Calculated properties

PBEsol on r2SCAN geometries gives one impact of a neutral 50 eV Ar atom on Si(100)-(2×1), with one H on each dimer atom (incident at 55° from the normal, on a line that passes 1.07 Å from H 1.4 Å above the top and 1.85 Å from Si at the top, slab at 0 K, at the moment of the greatest force on the projectile) (remark: not checked against measurements; one trajectory, not a mean) a potential energy V (zero for the slab at rest with the projectile far away) of 19.24 eV.